compound  space group  system  method  work function [eV]
Mg3Au2Zn4  C2/m  (010) surface, 8.5 Å film  r²SCAN  4.13
NbV₂(101̄0) slab  P6₃/mmc, hexagonal  13.1 Å film  r²SCAN+SOC  4.03
BaNiGa₃(100) slab  I4mm, tetragonal  6.6 Å film  PBEsol  3.34
NiAlGe(110) slab  F4̄3m, cubic  9.9 Å film  LDA  4.88